With r2SCAN+SOC, we obtain for In substituting for Sn in La4SnSb2 [I-42d] (1 in 4) a density of states within about 0.4 eV of the Fermi level of 0.851 states/eV per atom.